Calculated properties

Compound  Symmetry  Case  Method  Remark  Net magnetic moment [μB/atom]
FeRh₄In₅  P4/mmm  -  r2SCAN meta-GGA  doubtful  0.24
VNb₂WSe₈  Pmm2  -  HSE06+D3(BJ)  doubtful  0.22
Mn₃CoSn₄  P4/mmm  -  DFT-LDA  -  1.31
CuCo₇  P-6m2  -  DFT (PBEsol)  -  1.39
PrNi₅  P6/mmm  (0001) plane strained biaxially by +0.8%  MGGAC  doubtful  0.63
KNiRhCl6  P312  -  HSE06 hybrid DFT  -  0.22
Ir₃Ni₄  Imm2  -  r2SCAN meta-GGA  -  0.49
SrReF₆  R-3  -  DFT-LDA  -  0.38